{"compound": "Sc3As2S", "space_group": "C2/c, #15", "method": "PBEsol", "density of states within about 0.4 eV of the Fermi energy [states/eV per atom]": 0.316}